Task: estimate the rSCAN result for Hf2Co4AgAu (No. 139) (remark: doubtful: it includes the strain energy of another functional's geometry).
Answer: energy of mixing from HfCo2Au and HfCo2Ag in the P4/mmm structure -0.499 meV/atom